formula & case & functional & remark & harmonic frequency [cm-1] \\
\hline
amorphous SiO2 with 4.1 OH per nm² & band of the Si-O stretch of O bonded to Hf and Si (mixed with the motion of the slab's own bonds; the lower in wavenumber of 2 such; one mode per cell) at the reacting site before the step O-H* + (O)2Hf(C5H5)(NMe2)* → (O)3Hf(C5H5)* + HNMe2 (earlier: HfCp(NMe2)3 binds at O-H and loses NMe2 as HNMe2, then the grafted group loses NMe2 as HNMe2 to another O-H), 1.5 nm² cell & DFT (PBEsol) & such values missed their lab check in r2SCAN+rVV10; one small patch, and a learned potential made the glass & 933 \\